compound & symmetry & case & functional & computed bandgap energy [eV] & experiment \\
\hline
Ti$_{3}$C$_{2}$Si MAX phase & - & biaxially strained by +2.4% in the (0001) plane, cell otherwise fixed & DFT-r2SCAN & 0.00 & unstrained Ti3C2Si (P63/mmc): band gap 0 eV (a metal, no gap) \\
ordered PbSe$_{0.25}$Te$_{0.75}$ & C2/m & - & HSE06@PBE & 1.01 & - \\
KBiHf$_{2}$O$_{6}$ & Fm$\bar{3}$m & - & DFT-PBEsol & 0.83 & - \\
MnTe & Cmcm & -3% uniaxial strain along [010], other dimensions held & DFT-PBEsol & 0.00 & unstrained MnTe (NiAs type, P63/mmc): band gap 1.3 eV \\